Q: What does TASK give for Br substituting for S (site 3 of 4) in TiSn3S8 [P-3m1] (1 in 24) (remark: doubtful: the moment doesn't fit the electron count, so bands are partly filled on this k-mesh)?
A: The cell spin magnetic moment is 0.625 μB and the highest spin moment of any atom is 0.091 μB.

Q: What does PBEsol give for Zn_{Al} (site 2 of 2) in rhombohedral Al₄Ga₃N₇ [R3̄m, #166] (6.25% Zn-doped) (remark: doubtful)?
A: The cell spin magnetic moment is 0.375 μB and the highest spin moment of any atom is 0.061 μB.

Task: estimate the PBEsol result for Cu_{Zn} (site 5 of 6) in trigonal ordered Cd₀.₂₅Zn₀.₇₅S₀.₆₂₅Te₀.₃₇₅ [P3m1, #156] (on 1 of 18 sublattice sites) (remark: doubtful).
Answer: cell spin magnetic moment 0.120 μB and highest spin moment of any atom 0.019 μB

Q: What does HISS give for Cu substituting for V in α-Sr2VO4 [I4/mmm] (1 in 5)?
A: The cell spin magnetic moment is 3 μB and the highest spin moment of any atom is 0.799 μB.

Q: What does r2SCAN give for P substituting for O (site 4 of 4) in Cu2InGaO4 [Imm2] (1 in 16) (remark: doubtful: the run may have ended in a false, metastable or unconverged electronic or spin state)?
A: The cell spin magnetic moment is 0.125 μB and the highest spin moment of any atom is 0.023 μB.

Q: What does PBE0 give for Ag_{Hg} (next to 1 Se and 3 Te) in trigonal Hg₂Cd₄Se₃Te₃ [P3m1, #156] (on 1 of 6 sublattice sites) (remark: doubtful)?
A: The cell spin magnetic moment is 0.000 μB and the highest spin moment of any atom is 0.000 μB.

Q: What does r2SCAN give for P_{Sn} in tetragonal TiSn₂O₄ [P4₂/mbc, #135] (on 1 of 8 sublattice sites) (remark: doubtful: the cells may be in different spin or electronic states, so their differences needn't come from the stated change)?
A: The cell spin magnetic moment is 0.333 μB and the highest spin moment of any atom is 0.154 μB.

Task: estimate the r²SCAN+rVV10 result for Ge_{P} in trigonal ordered Ba₀.₅Sr₀.₅AgP [P3̄m1, #164] (on 1 of 8 sublattice sites) (remark: doubtful).
Answer: cell spin magnetic moment 0.467 μB and highest spin moment of any atom 0.081 μB